| Compound | Space group | Case | Functional | Remark | Electron work function [eV] |
|---|---|---|---|---|---|
| NbNBr | P3m1 | isolated sheet, layer count 2 | PBE+D3(BJ) | doubtful | 4.64 |
| PdNiSi2 | P21/m | (001) surface, 11.7 Å film | rev-vdW-DF2 | - | 4.75 |